DFT results

DFT-r2SCAN run on MgNdO6PbTa (#146) finished: shear modulus of elasticity = 67 GPa, modulus of elasticity = 171 GPa
DFT-HSE06 run on RbCaReO5 (Cmcm) finished: calculated energy gap = 3.33 eV
DFT-r2SCAN run on KHgF3 (Pm-3m) finished: density = 5.34 g/cm³, decomposition energy (negative if stable) = 57 meV per atom, atomisation energy per atom = 2.91 eV/atom
DFT-r2SCAN run on orthorhombic GeMgN2, (110) surface plane (remark: may be polar) finished: surface energy per unit area = 2.10 J m-2
DFT-HSE06 run on Mg2Si2As3P (C2) finished: calculated energy gap = 1.83 eV
DFT-r2SCAN run on calcite-type SrCO3 (R-3c) finished: enthalpy of formation = -2.41 eV/atom [experiment: SrCO3 (Pnma): formation enthalpy -1220.1 kJ/mol (298 K)]
DFT-r2SCAN run on Fe2MnNi4Sb4Ti (#111) finished: total magnetic moment per atom = 0.00 μB per atom
DFT-r2SCAN run on Ir2Si3 (#164) finished: cell volume per atom = 14.5 Å3/atom
DFT-r2SCAN run on Sc2TeS2 (Immm) finished: shear modulus of elasticity = 33 GPa, modulus of elasticity = 83 GPa
DFT-r2SCAN run on BiGa2S4 (P4/nnc), (101) surface finished: surface energy per unit area = 0.38 J m-2
DFT-HSE06 run on Lu16Zr15PO55N (Pm) finished: calculated energy gap = 4.93 eV
DFT-r2SCAN run on Si2Ti (#139), (101) surface plane finished: surface energy per unit area = 1.30 J m-2